Computed values

| crystal | system | method | remark | mid-film out-of-plane polarization as a fraction of the bulk value [%] |
|---|---|---|---|---|
| a shorted capacitor of polar (Pca21) ZrO2 (001) between W(110) electrodes | 4 cation planes thick, bcc W strained to fit the film, abrupt single-domain model, polarization counted from cubic fluorite | r2SCAN+rVV10 | not checked against measurements; rough, as the film has no bulk-like middle | 108 |
| NiSi2/ZnO/NiSi2 stack in short circuit ((0001)-oriented wurtzite film, Si-terminated (111) electrodes) | 8 cation layers thick, fluorite-structure NiSi2 strained to match the film, single domain with abrupt interfaces | r2SCAN+rVV10 | not checked against measurements; carriers spilled into the film in r2SCAN+rVV10, so barriers and fields reflect a pinned band edge, not the interface | 102 |
| NiSi2/Al0.75Y0.25N/NiSi2 stack in short circuit ((0001)-oriented wurtzite film, Si-terminated (111) electrodes) | 8 cation planes thick, ordered alloy with zigzag chains of the rarer cation, fluorite-type NiSi2 strained to fit the film, abrupt single-domain model | r2SCAN+rVV10 | not checked against measurements | 98 |
| ferroelectric Pca2_1 Hf0.5Zr0.5O2(001) film sandwiched between Mo(110) electrodes under short-circuit conditions | 8 cation monolayers of ordered alloy, misfit taken up by straining the bcc Mo, abrupt interfaces, no domain walls, 1/2 ML of F added at the top interface (ML = one per outermost cation), downward polarization referred to cubic fluorite | r2SCAN+rVV10 | not checked against measurements | 104 |
| ferroelectric Pca2_1 Hf0.5Zr0.5O2(001) film sandwiched between Ru(0001) electrodes under short-circuit conditions | 8 cation monolayers, chemically ordered, hcp Ru epitaxially strained to the ferroelectric, atomically sharp interfaces, monodomain, P referenced to the Fm-3m fluorite phase | r2SCAN+rVV10 | not checked against measurements; the electrode is strained by up to 5.9% | 107 |
| short-circuited metal-ferroelectric-metal capacitor of P4mm BaTiO3(001) with RuO2-terminated SrRuO3(001) as the metal | tFE = 17 cation layers, BaO-terminated, film strain εxx = εyy = -2%, cubic perovskite SrRuO3 strained to the FE lattice, sharp interfaces, single domain | r2SCAN+rVV10 | not checked against measurements; carriers spilled into the film in r2SCAN+rVV10, so barriers and fields reflect a pinned band edge, not the interface | 78 |
| a shorted capacitor of polar (Pca21) Hf0.5Zr0.5O2 (001) between W(110) electrodes | 8 cation planes thick, ordered alloy, bcc W strained to fit the film, abrupt single-domain model, polarization counted from cubic fluorite, with 1/2 O removed and 1/2 F added for each outermost cation at its top interface, polarized away from the top interface | r2SCAN+rVV10 | not checked against measurements | 112 |
| a shorted capacitor of polar (Pca21) Hf0.5Zr0.5O2 (111) between Rh(111) electrodes | 6 cation planes thick, ordered alloy, fcc Rh strained to fit the film, abrupt single-domain model, polarization counted from cubic fluorite | r2SCAN+rVV10 | not checked against measurements | 105 |
| short-circuited metal-insulator-metal stack (metal: Ag(111), insulator: wurtzite GaN(0001)) | 8-cation-plane slab, fcc Ag epitaxially strained to the slab, atomically abrupt contacts, no domain walls | r2SCAN+rVV10 | not checked against measurements | 98 |
| TiC/o-Hf0.5Zr0.5O2/TiC stack in short circuit ((001)-oriented Pca2_1 film, Ti-terminated (111) electrodes) | 8 cation layers, ordered alloy, rock-salt TiC strained to match the film, abrupt interfaces, single domain, polarization referenced to cubic fluorite | r2SCAN+rVV10 | not checked against measurements; the film became distorted at an interface | 92 |
| a shorted capacitor of polar (Pca21) Hf0.5Zr0.5O2 (111) between Co(0001) electrodes | 6 cation planes thick, ordered alloy, hcp Co strained to fit the film, abrupt single-domain model, polarization counted from cubic fluorite | r2SCAN+rVV10 | not checked against measurements | 99 |
| a shorted capacitor of wurtzite AlN (0001) between Al(111) electrodes | 6 cation planes thick, fcc Al strained to fit the film, abrupt single-domain model | r2SCAN+rVV10 | not checked against measurements; the film is so thin that its interfaces distort its middle; an electrode reconstructed | 100 |
| short-circuited metal-insulator-metal stack (metal: Pt(111), insulator: wurtzite AlN(0001)) | 16-cation-plane slab, fcc Pt epitaxially strained to the slab, atomically abrupt contacts, no domain walls | r2SCAN+rVV10 | not checked against measurements; an electrode reconstructed | 100 |
| polar tetragonal (P4mm) PbTiO3(001) slab between the (001) faces of two short-circuited platinum electrodes | TiO2-terminated film of 17 cation planes under -3% biaxial strain, fcc Pt electrodes coherently strained to the film, sharp interfaces, monodomain | r2SCAN+rVV10 | not checked against measurements | 102 |
| TaN/Al0.75Sc0.25N/TaN stack in short circuit ((0001)-oriented wurtzite film, N-terminated (111) electrodes) | 8 cation planes in the film, cation-ordered with zigzag chains of the minority species, lattice mismatch taken up by straining the rock-salt TaN, sharp-interface monodomain model | r2SCAN+rVV10 | not checked against measurements; an electrode reconstructed | 102 |
| BaTiO3(001) thin-film capacitor (polar tetragonal P4mm phase) with Ru-terminated RuAl(001) electrodes at zero bias (short circuit) | 17 cation-containing layers, BaO facing the electrodes, RuAl of CsCl type strained into registry with the film, atomically abrupt, monodomain | r2SCAN+rVV10 | not checked against measurements; the electrode is strained by up to 5.9%; carriers spilled into the film in r2SCAN+rVV10, so barriers and fields reflect a pinned band edge, not the interface | 91 |